Computed values

1. cubic Sc3CuZn2N in Fd-3m: r2SCAN meta-GGA net magnetic moment μ 0.0 μB/atom